Computed values

Task: estimate the GW (G₀W₀@r2SCAN) result for orthorhombic Ag1 As1 Ca1 O4 in Cmcm.
Answer: calculated band-gap energy 4.1 eV

Task: estimate the r2SCAN result for LaPtAl2Si in I4mm.
Answer: electric field gradient Vzz at Pt -6.35 ×10²¹ V/m² and electric field gradient asymmetry η at the platinum nucleus 0.00

Task: estimate the r2SCAN+rVV10 result for triclinic P2 S6 V1 in P1.
Answer: V RMS displacement per axis at 0 K 0.046 Å, P RMS displacement per axis at 0 K 0.047 Å and S RMS displacement per axis at 0 K 0.055 Å

Task: estimate the r2SCAN+SOC result for MnCoRuSn in F-43m.
Answer: orbital magnetic moment of tin with spins along [110] 0.001 Bohr magnetons